{"compound": "gas-phase fragmentation of the ZrCl3(NH2)⁻ anion to ZrCl3⁻ and neutral NH2", "method": "ωB97M-V//ωB97X-D3(BJ)", "remark": "not checked against measurements; a ground state's spin is unsure", "reaction energy for dissociation at 0 K [eV]": 3.92}
{"compound": "PClBr + Cl⁺ dissociation channel of isolated PCl2Br⁺", "method": "ωB97M-V//ωB97X-D3(BJ)", "remark": "not checked against measurements", "reaction energy for dissociation at 0 K [eV]": 6.64}
{"compound": "gas-phase dissociation HfMe(NMe2)⁺ → HfMe⁺ + NMe2", "method": "ωB97M-V//ωB97X-D3(BJ)", "remark": "not checked against measurements; spin-contaminated", "reaction energy for dissociation at 0 K [eV]": 4.11}
{"compound": "gas-phase fragmentation of the LaH2(NH2)⁻ anion to LaH(NH2)⁻ and atomic hydrogen", "method": "ωB97M-V//ωB97X-D3(BJ)", "remark": "not checked against measurements", "reaction energy for dissociation at 0 K [eV]": 2.82}
{"compound": "the gas-phase dissociation SnH3(tBu)⁻ → SnH3⁻ + tBu", "method": "ωB97M-V//ωB97X-D3(BJ)", "remark": "not checked against measurements; the ion is at best metastable", "reaction energy for dissociation at 0 K [eV]": 0.19}
{"compound": "gas-phase fragmentation of the GeFI3⁻ anion to F⁻ and neutral GeI3", "method": "ωB97M-V//ωB97X-D3(BJ)", "remark": "not checked against measurements", "reaction energy for dissociation at 0 K [eV]": 3.98}
{"compound": "gas-phase dissociation SnCl3(acac)⁻ → SnCl2(acac)⁻ + Cl", "system": "acac: acetylacetonato", "method": "ωB97M-V//ωB97X-D3(BJ)", "remark": "not checked against measurements", "reaction energy for dissociation at 0 K [eV]": 2.08}
{"compound": "the gas-phase dissociation IrOBr3⁻ → IrBr3 + O⁻", "method": "ωB97M-V//ωB97X-D3(BJ)", "remark": "not checked against measurements; unsure, as CCSD(T) disagrees", "reaction energy for dissociation at 0 K [eV]": 6.02}
{"compound": "gas-phase dissociation SnMe3(iPr)⁺ → SnMe2(iPr) + CH3⁺", "method": "ωB97M-V//ωB97X-D3(BJ)", "remark": "not checked against measurements", "reaction energy for dissociation at 0 K [eV]": 4.93}
{"compound": "the gas-phase dissociation MoMeF5⁺ (rearranged) → MoMeF4⁺ + F", "method": "ωB97M-V//ωB97X-D3(BJ)", "remark": "not checked against measurements; a ground state's spin is unsure", "reaction energy for dissociation at 0 K [eV]": 4.15}
{"compound": "gas-phase dissociation C2F5CH=CH2⁻ (much stretched) → CF3CF2CHCH + H⁻", "system": "parent molecule: 3,3,4,4,4-pentafluoro-1-butene", "method": "ωB97M-V//ωB97X-D3(BJ)", "remark": "not checked against measurements; the ion is at best metastable; a dipole-bound anion wouldn't show in this basis", "reaction energy for dissociation at 0 K [eV]": 3.86}
{"compound": "the gas-phase dissociation WOCl3⁺ → WOCl2 + Cl⁺", "method": "ωB97M-V//ωB97X-D3(BJ)", "remark": "not checked against measurements; a ground state's spin is unsure", "reaction energy for dissociation at 0 K [eV]": 8.56}
{"compound": "gas-phase dissociation BH(NMe3)⁺ → B(NMe3)⁺ + H", "method": "ωB97M-V//ωB97X-D3(BJ)", "remark": "not checked against measurements", "reaction energy for dissociation at 0 K [eV]": 3.04}
{"compound": "gas-phase fragmentation of the TaCl5(C2H4)⁻ anion to TaCl4(C2H4)⁻ and atomic chlorine", "method": "ωB97M-V//ωB97X-D3(BJ)", "remark": "not checked against measurements", "reaction energy for dissociation at 0 K [eV]": 3.03}
{"compound": "the gas-phase dissociation SbF2Br⁻ → SbFBr + F⁻", "method": "ωB97M-V//ωB97X-D3(BJ)", "remark": "not checked against measurements", "reaction energy for dissociation at 0 K [eV]": 2.95}
{"compound": "loss of NCO from gas-phase GeCl3(NCO)⁺ to form GeCl3⁺", "method": "ωB97M-V//ωB97X-D3(BJ)", "remark": "not checked against measurements", "reaction energy for dissociation at 0 K [eV]": 1.34}